compound	symmetry	system	theory	remark	result
amorphous SiO2 with a surface OH density of 4.1 nm⁻²	-	etch step (*O)3SiF + HCl(g) + H2O(g) → (*O)2SiClF + *OH + H2O(g) (HCl breaking the Si-O back bond, with H2O as the proton's relay), at the Si atom initially bonded to one F (1.58 Å) and three O (1.60, 1.61, 1.63 Å), 1.63 Å bond cleaved, 1.45 nm² surface cell	transition-state theory on r2SCAN+rVV10	this method missed its lab check on barriers; a lower path may exist; one patch of a glass that a learned potential made; one site of one small amorphous model; the reference surface relaxed to a lower form; the surface is metastable, as it has a lower form	log10(k/s⁻¹) for barrier crossing from the adsorbed state at 25 °C -7.9; log10(k/s⁻¹) for barrier crossing from the adsorbed state at 250 °C 1.0; log10(k/s⁻¹) for barrier crossing from the adsorbed state at 600 °C 5.8
an N dangling bond (backed by two Ga and one Al) near the interface of Al2O3 on Al0.25Ga0.75N(0001)	-	1.1 Å into the Al0.25Ga0.75N from interface 2, the N face, (000-1), of Al0.25Ga0.75N against Al2O3, total charge 0, reaction: N• + H2 → N-H + H	r2SCAN meta-GGA	one path at one site in one model; not checked against measurements	FS energy referenced to the separated reactants, neutral dangling bond and gas-phase H2 0.25 eV; ΔE of reaction, isolated reactants to isolated products -0.09 eV
InGaZnO4 in the amorphous state	-	Zn atom (bonded to 4 O; to 5 O without the defect; 3.06 Å from the defect) at an O vacancy (charge +2; the missing O was bonded to 2 In and 1 Ga; nearest metals Ga at 2.4 Å, In at 2.5 Å, In at 2.5 Å, Ga at 3.0 Å and Zn at 3.1 Å)	r2SCAN meta-GGA	not checked against measurements; a learned potential made the glass; without the cell's charged background, about 0.2 eV higher per unit of positive charge; with the core hole its sign may differ	initial-state Zn 1s core-level binding energy shift relative to the Zn average in the defect-free film -0.11 eV; initial-state zinc 1s core-electron binding energy minus that of the same atom without the defect 0.09 eV
outward H diffusion at Ir(100)	-	1.7 at./nm² of H, subsurface-to-surface migration between the most stable sites, starting depth up to 2.15 Å	BEEF-vdW on rescaled rev-vdW-DF2 geometries	the real surface reconstructs, unlike this one	overall barrier height excluding zero-point energy 0.22 eV
the gas-phase dissociation Si(NHSiMe3)⁻ → Si⁻ + NHSiMe3	-	-	ωB97M-V//ωB97X-D3(BJ)	not checked against measurements; a ground state's spin is unsure	dissociation energy D_0 3.58 eV
2H-MoTe2	P6_3/mmc	Zn_i center, chemical potentials referenced to the elemental phases	r2SCAN+rVV10 with HSE06 band edges	a lower state may be missing; not checked against measurements	formation energy ΔEf with the Fermi level at the center of the bandgap 1.34 eV; stable charge state q at midgap EF 1 e
Ni2Si	Pnma	Co_Si center	r2SCAN meta-GGA	not checked against measurements	E_f − E_f,min for Co sites, Ni-rich limit bounded by zero native defect formation energy 0.00 eV; E_f − E_f,min for Co sites, Si-rich limit bounded by zero native defect formation energy 3.16 eV; E_f − E_f,min for Co sites at mid-range chemical potentials 1.48 eV
an isolated pair of neutral Sr and Os atoms	-	lowest electronic state found, relative to the separate atoms	scalar-relativistic Hartree-Fock	not checked against measurements; lacks spin-orbit coupling, which matters here	interatomic potential at 1.8 Å 7.839 eV; interatomic potential at 2 Å 4.339 eV; interatomic potential at 2.2 Å 2.416 eV